First-principles data

Q: What does G0W0@ωB97X-D3(BJ)//ωB97X-D3(BJ) give for gaseous GaFBr (name: bromofluorogallium) (remark: not checked against measurements)?
A: The binding energy of occupied level 7, counted from the highest, with levels of like energy grouped is 15.9 eV, the binding energy of occupied level 8, counted from the highest, with levels of like energy grouped is 16.5 eV, the binding energy of occupied level 9, counted from the highest, with levels of like energy grouped is 24.1 eV, the binding energy of occupied level 10, counted from the highest, with levels of like energy grouped is 24.4 eV, the binding energy of occupied level 11, counted from the highest, with levels of like energy grouped is 27.8 eV and the binding energy of occupied level 12, counted from the highest, with levels of like energy grouped is 27.9 eV.

Task: estimate the rev-vdW-DF2//r²SCAN+rVV10 result for the reaction 1/2 S2(g) → S(surface) on initially bare 4H-SiC(11$\bar{2}$0) after adsorption of 7.5 S per nm² (simulation cell with a 1.07 nm² cross-section parallel to the surface) (remark: r2SCAN+rVV10 missed its lab check on metals).
Answer: integral reaction energy at this coverage, averaged from zero coverage -2.25 eV and ΔE$_{r}$ averaged over the coverage interval starting at 3.7 nm⁻² and ending at this coverage -2.09 eV

Q: What does PBEsol ΔSCF on HSE06 geometries give for an O atom (bonded to 1 In at 2.02 Å and 2 Hf at 2.05 to 2.17 Å; 2.3 Å from the defect's centre; 0.3 Å into the amorphous In3GaZn2O8 from the interface) at an O vacancy (charge +2; 0.7 Å into the amorphous In3GaZn2O8 from the interface) in a stack of a-HfO$_{2}$ on a-In$_{3}$GaZn$_{2}$O$_{8}$ (remark: atoms' shifts narrowly missed their lab check; one small model of the interface)?
A: The ΔBE(O 1s) vs. the interior mean of defect-free amorphous In$_{3}$GaZn$_{2}$O$_{8}$ is 0.15 eV, the ΔE$_{init}$(O 1s) relative to the mean binding energy inside defect-free a-In$_{3}$GaZn$_{2}$O$_{8}$ is 0.04 eV and the O 1s binding energy shift arising from final-state effects, relative to the average line inside the amorphous In$_{3}$GaZn$_{2}$O$_{8}$ in the absence of the defect is 0.11 eV.

Task: estimate the optB88-vdW//rev-vdW-DF2 result for the reaction Si2H6* → 2 SiH3* on Ni-terminated δ-Ni2Si(100) (axes b < a < c) precovered with 2.9 PF3 per nm² (1.05 nm² cell) (remark: the same calculation in rev-vdW-DF2 missed its lab check on clean surfaces' barriers; the barrier may be too high, as the path starts above the reactants' lowest state; the saddle has no imaginary mode on a rigid slab; the layer rearranges into a higher form than its reference, and a lower one may exist; the barrier may be too low, as DFT didn't follow the whole path; an earlier saddle may be higher).
Answer: transition-state energy referenced to the vapor-phase reactant -1.67 eV

Q: What does LAK on r²SCAN geometries give for the 98 O atoms in amorphous In-Ga-Zn oxide (In:Ga:Zn = 3:1:1) (defect-free, quenched sample 6) (remark: such values missed their lab check; a learned potential made the glass)?
A: The avg. ¹⁷O QCC magnitude (C_Q, all sites) is 3.13 MHz, the average absolute nuclear quadrupole coupling constant (C_Q) of ¹⁷O for the 43 sites with 3-fold metal coordination is 4.30 MHz and the average absolute nuclear quadrupole coupling constant (C_Q) of ¹⁷O for the 55 sites with 4-fold metal coordination is 2.22 MHz.

Task: estimate the r²SCAN molecular dynamics result for a recoil event initiated on the boron sublattice of boron nitride (hexagonal BN structure, bonded to 3 N, 192-atom cell at 0 K, at r2SCAN+rVV10's lattice, kicked about 3° off [10-10], 59° from pointing at a bonded neighbour, on a line that passes 0.1 Å from the N atom 2.9 Å ahead, one trajectory after a recoil of 67.5 eV).
Answer: recoil atom displacement after 2.28 fs 0.77 Å, recoil atom displacement after 3.28 fs 1.10 Å, recoil atom displacement after 4.67 fs 1.54 Å, recoil atom displacement after 6.87 fs 2.12 Å, recoil atom displacement after 10.38 fs 2.20 Å and recoil atom displacement after 15.36 fs 2.10 Å

Task: estimate the r²SCAN+rVV10 result for the band of the symmetric C-H stretch of CH3 bonded to N (6 modes per cell) at the reacting site after the step O-H* + Mo(NMe2)4 → O-Mo(NMe2)3* + HNMe2 on OH-terminated α-cristobalite SiO$_{2}$(101) with 4.9 single Si-OH groups per nm² (cell covering 1.6 square nanometres) (remark: such values missed their lab check in r2SCAN+rVV10; the product may have lower forms).
Answer: lowest harmonic frequency in the band 2950 1/cm and ω$_{harm}$ (highest mode of the band) 2968 1/cm

Task: estimate the r²SCAN+rVV10 result for antipolar orthorhombic (Pbca) HfO2 with Ca on 6.25% of the cation sites and compensating vacancies on 3.12% of the O sites (clamped to the polar phase's (111) plane at 0% biaxial strain, in its own lowest orientation, one quasi-random Hf30Ca2O62 cell) (remark: not checked against measurements).
Answer: pseudocubic lattice parameter, shortest axis 5.001 Å, second-longest pseudocubic lattice parameter 5.089 Å and largest of the three pseudocubic cell lengths 5.240 Å

Task: estimate the LAK on r²SCAN geometries result for an H atom (neighbours Ga at 1.57 Å (which has 3 O), In at 2.17 Å (5 O); nearest O at 2.54 and 2.72 Å) at an O vacancy with one H 3.6 Å away (charge 0; as H on metal; the missing O was bonded to 1 In, 2 Ga and 1 Zn; the metals nearest to the vacant site are Ga at 1.8 Å, Zn at 2.7 Å, Ga at 3.0 Å, Ga at 3.4 Å and Ga at 3.7 Å) in low-density amorphous InGaZnO$_{4}$ (4.75 g/cm³) (remark: a learned potential made the glass; this form is never the stable one in HSE06).
Answer: N$_{s}$↑ − N$_{s}$↓ in the atom's PAW sphere 0.002 electrons

Q: What does HSE give for a P–vacancy defect pair (P$_{\mathrm{In}}$–V$_{\mathrm{In}}$) in indium phosphide (charge 0, spin 1/2, about Cs symmetry, nucleus: P with 3 In at 2.51 to 2.53 Å, 3.92 Å from the atom with the most spin, mean of 2 alike) (remark: a lower, rearranged state exists; the isotropic part lacks core polarization)?
A: The isotropic ³¹P hyperfine coupling constant is 78.1 MHz and the b(³¹P) (A∥ = a + 2b) is 6.29 MHz.

Q: What does PBE0-D3(BJ)/SMD//B3LYP-D4 give for the wet-etch reaction in which liquid water breaks the Si-Si bond of silicon modeled as a Si(SiH$_{3}$)F$_{2}$-SiH$_{3}$ cluster (associative reaction in pure water with 2 more waters included explicitly) (remark: this method missed its lab check)?
A: The Δ‡G at 25 °C (greatest increase from the reactants or any preceding local minimum) is 92.3 kJ mol⁻¹ and the per-bond log10 TST rate (rate in s⁻¹) in water alone at T = 25 °C is -3.4.

Task: estimate the r²SCAN on HSE06 geometries result for a Sc–Zn defect pair (Sc$_{\mathrm{Ga}}$–Zn$_{\mathrm{Ga}}$) in gallium nitride (q = 0, S = 1/2, approximate Cs symmetry).
Answer: total gallium spin population -0.03 electrons, total nitrogen spin population 0.99 electrons, total scandium spin population 0.01 electrons and total zinc spin population 0.04 electrons

Q: What does harmonic transition-state theory on optB88-vdW//rev-vdW-DF2 give for the reaction HfNF* + H* → HfN* + HF* on Hf/N-terminated HfN(100) (remark: the same calculation in rev-vdW-DF2 missed its lab check on barriers; freeing the products takes more than this barrier; a lower minimum lies just before the saddle; only an estimate, as no saddle converged; a reactant or product has no intact minimum)?
A: The 200 °C forward rate constant per site at unit coverages, log10(k/s⁻¹) is -16.8, the 300 °C forward rate constant per site at unit coverages, log10(k/s⁻¹) is -11.5 and the 400 °C forward rate constant per site at unit coverages, log10(k/s⁻¹) is -7.8.

Task: estimate the r²SCAN result for a Zn atom (bonded to 4 O; 3.28 Å from the defect) at an O vacancy holding one H (charge +1; as H on metal; the missing O was bonded to 3 In and 1 Zn; nearest metals In at 2.0 Å, Zn at 2.3 Å, In at 2.4 Å, In at 2.5 Å and Zn at 2.8 Å) in amorphous 2:1:3 indium-gallium-zinc oxide (remark: not checked against measurements; a learned potential made the glass; without the cell's charged background, about 0.2 eV higher per unit of positive charge; with the core hole its sign may differ).
Answer: initial-state chemical shift of the Zn 1s binding energy from its mean in the defect-free film 0.11 eV and change in the atom's initial-state Zn 1s binding energy on introducing the defect 0.24 eV

Task: estimate the RPBE result for F diffusion along the Σ13 (31-40)[0001] symmetric tilt grain boundary in hcp Ru (remark: the same calculation in r2SCAN missed its lab check).
Answer: Q along [0001] (formation + migration) 1.18 eV, Q along [5$\bar{7}$20] (formation + migration) 1.83 eV, minimum activation energy over directions, referenced to bulk diffusion -0.77 eV and activation energy in the easiest direction minus the bulk value, plus the segregation energy -2.50 eV

Q: What does GGA-PBEsol give for NiAl (CsCl-type) Σ7(321)[$\bar{1}$11] STGB with Co substituted for Al (1.09 solute atoms/nm²)?
A: The cobalt solute magnetic moment is 1.25 μ_B.